Al-doped polar orthorhombic HfO2 (Pca2₁) with Al on 12.5% of cation sites, compensating vacancies on 3.12% of O sites, and the dopants filling adjacent cation planes normal to b in turn, stress-free conditions, Hf28Al4O62 computational cell, concerted polarization reversal of the whole cell via the tetragonal state by HSE06 on r2SCAN+rVV10 geometries (remark: not checked against measurements; the tetragonal structure is distorted) → ferroelectric switching energy barrier 68.9 meV per formula unit
InGaZnO4 in a low-density amorphous state at 5.24 g/cm³, O atom (bonded to 1 Ga and 2 Zn; 3.47 Å from the defect) at an O vacancy (charge 0; the missing O was bonded to 1 In, 2 Ga and 1 Zn; nearest metals Zn at 1.7 Å, Ga at 1.8 Å, Ga at 1.9 Å, In at 2.5 Å and Zn at 3.7 Å) by HSE06 on r2SCAN geometries (remark: such values missed their lab check; a learned potential made the glass) → C_Q (e²qQ/h) of ¹⁷O 4.04 MHz
gaseous AlH3(NH3), name: amminetrihydridoaluminium by ωB97X-D3(BJ) → zero-point energy correction 1.613 eV, harmonic frequency of the softest vibrational mode 129 cm^-1, maximum harmonic vibrational wavenumber 3611 cm^-1
amorphous 10:1:1 indium-gallium-zinc oxide, O atom (bonded to 3 In; 3.15 Å from the defect) at an O vacancy holding two H (charge +2; as one H on metal and a hydroxyl; the missing O was bonded to 4 In; nearest metals In at 2.1 Å, In at 2.2 Å, In at 2.3 Å, In at 2.3 Å and In at 3.4 Å) by LAK on r2SCAN geometries (remark: such values missed their lab check; a learned potential made the glass) → C_Q (e²qQ/h) of ¹⁷O 3.44 MHz
WSi2 (space group #139), suspended 0.77 nm diameter [001]-oriented nanowire, wire stoichiometry W9Si18, 27 atoms in the 1D unit cell, temperature 300 K, axial current flow by r2SCAN (remark: not checked against measurements; magnetic here, unlike the bulk, perhaps spuriously; not relaxed again in its lowest spin state; another spin state competes; the k-mesh may miscount a channel) → Sharvin conductance 6.92 G₀, ballistic conductance per unit cross-sectional area 1.15 ×10¹⁵ S/m², conductance per unit cross section relative to bulk in the ballistic limit 8.55, fraction of bulk conductivity at the same constant scattering time 5.31, majority-spin fraction of the ballistic conductance 47 %
diamond cubic Si (space group Fd-3m), Ge on Si's site next to N on Si's site, in its lowest form at each charge by DD-r2SCAN → ε(0/-) − Ev 0.84 eV, pressure coefficient of the energy separation from the VBM up to the (0/-1) level -16 meV/GPa, rate of change with pressure of EC − ET for the (0/-1) level -1 meV/GPa
reaction Rh(acac)(cod)(g) + 11/2 N2H4(g) → Rh(s) + 11 HCN(g) + 2 CO(g) + 15 H2(g), acac: acetylacetonate, cod: 1,5-cyclooctadiene by r2SCAN+rVV10//rev-vdW-DF2 (remark: this method missed its lab check, putting depositions too far uphill) → reaction energy from total electronic energies 19.15 eV, ΔG at 200 °C with each gas at 1 bar 0.37 eV, ΔG at 300 °C with each gas at 1 bar -2.68 eV, ΔG at 400 °C with each gas at 1 bar -5.77 eV
the reaction Ru(C2H5)* + O* → Ru(C2H4)* + OH* on Ru(10-15) by RPBE//rev-vdW-DF2 → transition-state energy relative to the separately adsorbed reactants 1.21 eV
noncentrosymmetric orthorhombic Pca2₁ polymorph of HfO2, (111) orientation, -1% biaxial strain, uniform P reversal, SA pathway (O across the cation planes) via Pbcm by LDA (remark: not checked against measurements) → ferroelectric switching energy barrier 162.9 meV per formula unit, spontaneous polarization Ps (half the switched charge along c) 66.5 μC/cm2
water-induced Si–Sn bond scission in aqueous Si(OH)3-SnH3 (a molecular model of SiGeSn), pure water, 3 explicit water molecules added, via the associative pathway by PBE0-D3(BJ)/SMD//B3LYP-D4 (remark: this method missed its lab check) → Gibbs free energy of the reactant complex relative to the separated reactants at 25 °C 6.2 kJ/mol, activation free energy from the separated reactants to the first transition state (Si–O bond formation) at 25 °C 59.8 kJ/mol, free-energy difference at 25 °C (first intermediate, an adduct, minus separated reactants) 48.6 kJ/mol, G(TS2) − G(separated reactants) for the Si–Sn bond-breaking step at 25 °C 59.9 kJ/mol, G_rel of intermediate 2 after bond scission and attachment of a new group to the center (25 °C, reference: separated reactants) 28.1 kJ/mol, ΔG(TS3, Si–O formation) vs. separated reactants at 25 °C 54.8 kJ/mol
zinc-blende InP (space group F-43m), Ru on In's site by HSE06 (remark: less sure for a partly filled d or f shell; a charge may not be stable) → ε(0/-) − Ev 1.41 eV, Ec − ε(0/-) 0.00 eV
electron-attachment-induced fragmentation of vapor-phase SnFI into SnI⁻ and neutral F by r2SCAN-D4//ωB97X-D3(BJ) (remark: not checked against measurements) → reaction threshold energy from thermochemistry at 0 K 3.40 eV